Computed values

Q: What does DD-RSH-CAM give for the neutral Bi vacancy in Li4SrBi2 (#166) (49-atom supercell) (remark: doubtful)?
A: The net magnetic moment of the simulation cell (spin only) is 1 μ_B.

Q: What does BLYP give for an Au dopant on a Si site in SiN2 (#205) (on 1 of 8 sublattice sites)?
A: The net magnetic moment of the simulation cell (spin only) is 1 μ_B and the maximum spin magnetic moment on a single atom is 0.343 μ_B.